DFT results

LaPS (Pnma) was studied in AMSET (on r²SCAN's bands), where its electron mobility μ_n in the solar cell equals 108.7 cm²/Vs and its hole mobility μ_p in the solar cell equals 5.0 cm²/Vs.